{"formula": "N(CH₃)₂ adlayer on Al-terminated Ni₂Al₃(101̄1)", "case": "surface cell area 1.21 nm²", "xc": "rev-vdW-DF2", "remark": "not checked against measurements", "mean formation energy per adsorbate at 0.8 per nm², referenced to CH₄(g), NH₃(g) and H₂(g) [eV]": 0.33, "mean formation energy per adsorbate at 1.7 per nm², referenced to CH₄(g), NH₃(g) and H₂(g) [eV]": 0.26, "mean formation energy per adsorbate at 2.5 per nm², referenced to CH₄(g), NH₃(g) and H₂(g) [eV]": 0.44, "mean formation energy per adsorbate at 3.3 per nm², referenced to CH₄(g), NH₃(g) and H₂(g) [eV]": 0.58, "mean formation energy per adsorbate at 4.1 per nm², referenced to CH₄(g), NH₃(g) and H₂(g) [eV]": 0.71, "mean formation energy per adsorbate at 5.0 per nm², referenced to CH₄(g), NH₃(g) and H₂(g) [eV]": 0.91}
{"formula": "adlayer of acac on Al/Cu-terminated η2-CuAl(001) (axes b < c < a)", "case": "1.23 nm² cell, acac: acetylacetonate", "xc": "optB88-vdW//rev-vdW-DF2", "remark": "not checked against measurements; the surface itself rearranges; at best metastable in rev-vdW-DF2; the program warned about an electronic state; may be far too high, as forms that rebuild the surface were set aside", "mean formation energy per adsorbate at 4.9 per nm², referenced to CH₄(g), H₂O(g) and H₂(g) [eV]": 4.04}
{"formula": "an adlayer of CH3O on Al/Ru-terminated RuAl(110)", "case": "1.01 nm² cell", "xc": "RPBE//rev-vdW-DF2", "remark": "not checked against measurements", "mean formation energy per adsorbate at 1.0 per nm², referenced to CH₄(g), H₂O(g) and H₂(g) [eV]": 0.98, "mean formation energy per adsorbate at 3.0 per nm², referenced to CH₄(g), H₂O(g) and H₂(g) [eV]": 1.02, "mean formation energy per adsorbate at 3.9 per nm², referenced to CH₄(g), H₂O(g) and H₂(g) [eV]": 1.03, "mean formation energy per adsorbate at 5.9 per nm², referenced to CH₄(g), H₂O(g) and H₂(g) [eV]": 1.08, "mean formation energy per adsorbate at 7.9 per nm², referenced to CH₄(g), H₂O(g) and H₂(g) [eV]": 1.20, "mean formation energy per adsorbate at 8.9 per nm², referenced to CH₄(g), H₂O(g) and H₂(g) [eV]": 1.42}
{"formula": "atomic N adlayer on Ir(100)", "case": "surface cell area 1.19 nm²", "xc": "r2SCAN+rVV10//rev-vdW-DF2", "remark": "the surface itself rearranges", "mean energy of formation per adsorbate from N₂(g) at 8.4 per nm² [eV]": -0.10, "mean energy of formation per adsorbate from N₂(g) at 10.1 per nm² [eV]": 0.02, "mean energy of formation per adsorbate from N₂(g) at 11.8 per nm² [eV]": 0.14, "mean energy of formation per adsorbate from N₂(g) at 13.4 per nm² [eV]": 0.21}
{"formula": "an adlayer of C2H5 on Al/Cu-terminated θ-CuAl2(101)", "case": "1.41 nm² cell", "xc": "r2SCAN+rVV10//rev-vdW-DF2", "remark": "not checked against measurements", "integral formation energy per adsorbate at 0.7 nm⁻², CH₄(g)/H₂(g) references [eV]": 0.95, "integral formation energy per adsorbate at 2.1 nm⁻², CH₄(g)/H₂(g) references [eV]": 0.93, "integral formation energy per adsorbate at 3.6 nm⁻², CH₄(g)/H₂(g) references [eV]": 0.95, "integral formation energy per adsorbate at 4.3 nm⁻², CH₄(g)/H₂(g) references [eV]": 0.95, "integral formation energy per adsorbate at 5.0 nm⁻², CH₄(g)/H₂(g) references [eV]": 1.06, "integral formation energy per adsorbate at 6.4 nm⁻², CH₄(g)/H₂(g) references [eV]": 1.19}
{"formula": "adlayer of NiCp on Ni/Si-terminated NiSi(010) (axes b < a < c)", "case": "surface cell area 1.73 nm²", "xc": "optB88-vdW//rev-vdW-DF2", "remark": "not checked against measurements", "adsorbate formation energy averaged over the layer, 0.6 nm⁻², with chemical potentials set by Ni(s), CH₄(g) and H₂(g) [eV]": 4.06, "adsorbate formation energy averaged over the layer, 1.2 nm⁻², with chemical potentials set by Ni(s), CH₄(g) and H₂(g) [eV]": 4.33, "adsorbate formation energy averaged over the layer, 1.7 nm⁻², with chemical potentials set by Ni(s), CH₄(g) and H₂(g) [eV]": 4.28, "adsorbate formation energy averaged over the layer, 2.3 nm⁻², with chemical potentials set by Ni(s), CH₄(g) and H₂(g) [eV]": 4.32, "adsorbate formation energy averaged over the layer, 2.9 nm⁻², with chemical potentials set by Ni(s), CH₄(g) and H₂(g) [eV]": 4.39, "adsorbate formation energy averaged over the layer, 3.5 nm⁻², with chemical potentials set by Ni(s), CH₄(g) and H₂(g) [eV]": 4.51}
{"formula": "an adlayer of dmap on Al-terminated NiAl(100)", "case": "1.0 nm² cell, dmap: 1-dimethylamino-2-propoxide", "xc": "r2SCAN+rVV10//rev-vdW-DF2", "remark": "not checked against measurements", "E_form per adsorbate (average), coverage 1.0 nm⁻², gas-phase references CH₄, H₂O, NH₃ and H₂ [eV]": 2.21, "E_form per adsorbate (average), coverage 2.0 nm⁻², gas-phase references CH₄, H₂O, NH₃ and H₂ [eV]": 2.41, "E_form per adsorbate (average), coverage 3.0 nm⁻², gas-phase references CH₄, H₂O, NH₃ and H₂ [eV]": 2.80, "E_form per adsorbate (average), coverage 4.0 nm⁻², gas-phase references CH₄, H₂O, NH₃ and H₂ [eV]": 3.05}
{"formula": "cyclopentadienyl (Cp) adlayer on Rh(100)", "case": "surface cell area 1.82 nm²", "xc": "RPBE//rev-vdW-DF2", "remark": "not checked against measurements", "integral formation energy per adsorbate at 0.6 nm⁻², CH₄(g)/H₂(g) references [eV]": 5.06, "integral formation energy per adsorbate at 1.1 nm⁻², CH₄(g)/H₂(g) references [eV]": 5.10, "integral formation energy per adsorbate at 1.7 nm⁻², CH₄(g)/H₂(g) references [eV]": 5.16, "integral formation energy per adsorbate at 2.2 nm⁻², CH₄(g)/H₂(g) references [eV]": 5.24, "integral formation energy per adsorbate at 2.8 nm⁻², CH₄(g)/H₂(g) references [eV]": 5.33, "integral formation energy per adsorbate at 3.3 nm⁻², CH₄(g)/H₂(g) references [eV]": 5.96}